Calculated properties

Crystal  Space group  Functional  Result
K₃GdGe₃O₁₀H₂  #62  DFT-r2SCAN  mean K Bader volume 20.8 Å³; mean Gd Bader volume 14.8 Å³; mean Ge Bader volume 8.1 Å³; mean O Bader volume 18.0 Å³; mean H Bader volume 1.5 Å³
orthorhombic Cu<sub>4</sub>STe<sub>3</sub>  Pmn2<sub>1</sub>  DFT-r2SCAN  N(E<sub>F</sub>) including spin-orbit coupling 0.69 per eV per atom